Computed values

r²SCAN gives an O atom (bonded to 1 Ga and 2 Zn; 3.78 Å from the defect) at an O vacancy (charge +2; the missing O was bonded to 2 Ga and 1 Zn; nearest metals Ga at 2.2 Å, Zn at 2.3 Å, Ga at 2.6 Å, Zn at 3.0 Å and Ga at 3.3 Å) in a-InGaZnO4 (low density, 5.24 g/cc) (remark: such values missed their lab check; a learned potential made the glass; the structure isn't a minimum in HSE06; includes a lasting rearrangement of the glass) a nuclear quadrupole coupling constant C_Q of ¹⁷O of 5.62 MHz and a η_Q of 0.11.